First-principles data

Q: What does LDA give for Pt2NiGa (P4/mmm)?
A: The average volume per atom is 13.2 A^3/atom.